Co2NiGa (space group P4/mmm) by SCAN → density of states within about 0.4 eV of the Fermi level 0.706 states/eV per atom, spin polarisation near the Fermi level -60.68 %, largest spin moment on one atom 1.630 μB
CoPt2Cu2 (space group R-3m), (10-11) surface, 6.9 Å film by DFT-PBEsol → surface energy 2.13 J/m2
PdAuAg (100) (space group C2), 4.6 Å film by DFT-HSE06 (remark: doubtful) → work function 5.02 eV
La2Cu2O5 (space group Pbam), Hf substituting for Cu, 1 in 8 by DFT-PBEsol → density of states within about 0.4 eV of the Fermi level 0.206 states/eV per atom
Ti4NiAl7 (001) (space group Immm), 12.0 Å film by DFT-HSE06 (remark: doubtful: it includes the strain energy of another functional's geometry) → surface energy 1.88 J/m2
wurtzite-derived Mg2PN3, Nb_Mg, 1 in 12 by r2SCAN+rVV10 → substitution energy 3.82 eV
Al4PAs3 (11-20) (space group P3m1), 6.0 Å film by DFT-PBEsol → electron affinity 4.54 eV
Ba2SrMg (110) (space group P4/mmm), 12.2 Å film by DFT-HSE06 → work function 2.53 eV
NaFeGe2O6 (001) (space group C2/c), 7.9 Å film by WC (remark: not the ground state; doubtful: it includes the strain energy of another functional's geometry) → surface energy 1.10 J/m2
In2Al3P2As3 (space group C2) by DFT-HSE06 → formation energy -0.54 eV/atom
D024 ZrPd3 by DFT-r2SCAN → density 10.65 g/cm³, mean distance to the nearest neighbour 2.803 Å, lattice constant a 5.642 Å, lattice constant c 9.282 Å, mean distance from Zr to its 12 nearest neighbours 2.832 Å; vs expt.: a = 5.612, c = 9.235 Å (DO24)
Ba5SrTi4O14 (space group Amm2) by DFT-HSE06 → energy of mixing from Sr3Ti2O7 and Ba3Ti2O7 in the I4/mmm structure 5.782 meV/atom